{"formula": "Ti7TaN8", "sg": "Fm-3m", "xc": "DFT-r2SCAN", "ΔHf [eV per atom]": -1.84}